Computed values

## Si<sub>52</sub>N<sub>56</sub>H<sub>16</sub> model of Si-rich a-SiN:H with 13% hydrogen content, reaction Si-N + HCl → Si-Cl + H-N of one molecule with one Si-N bond, at one 1.73 Å bond picked as typical, with the attacked Si bonded to 1 H, 2 N and 1 Si, and the leaving N to 3 Si at angles of 108° and 127° to the bond
PBE0-D3(BJ) on r2SCAN+rVV10 geometries results
remark: the glass is a bond-switching model; the highest of 2 saddles; the attacked bond doesn't fully break; a higher saddle may lie on the way
calculated gap of the cell at Γ (at the transition state): 4.00 eV

## Hf<sub>2</sub>Si<sub>2</sub>O<sub>5</sub>N<sub>2</sub> with an amorphous structure, reaction Si-N + H2 → Si-H + H-N of one molecule with one Si-N bond, at one 1.68 Å bond picked as typical, with the attacked Si bonded to 2 O and 2 N, and the leaving N to 2 Si and 1 Hf at angles of 126° and 134° to the bond
PBE0-D3(BJ) on r2SCAN+rVV10 geometries results
remark: a learned potential made the glass
calculated gap of the cell at Γ (before the molecule comes): 5.32 eV
calculated gap of the cell at Γ (with the molecule beside it, before it reacts): 5.34 eV